hexagonal Al3 Ru1 Sc3 Si2 (P-62m) by r2SCAN meta-GGA -> ΔEf -0.81 eV/atom
monoclinic B2 Fe1 Rh1 Ru4 Ti2 (P2/m) by r2SCAN meta-GGA -> ΔEf -0.58 eV/atom
tetragonal Mn1 Sn2 (I4/mcm) by r2SCAN meta-GGA -> ΔEf 0.03 eV/atom [experiment: Mn1 Sn2 (tetragonal, I4/mcm): formation enthalpy = -0.0947 eV/atom (298 K)]
monoclinic Bi1 I2 P1 Sr4 (P2/m) by r2SCAN+rVV10 -> ΔEf -1.55 eV/atom
KMgPuCl6 (P-31c) by r2SCAN+U -> ΔEf -2.31 eV/atom
monoclinic Au2 Ce1 Cs2 Se4 (C2/m) by r2SCAN+rVV10 -> ΔEf -1.17 eV/atom
monoclinic Br8 La2 Pb1 (C2/m) by r2SCAN+rVV10 -> ΔEf -1.92 eV/atom
KAsF6 (R-3m) by r2SCAN meta-GGA -> ΔEf -2.64 eV/atom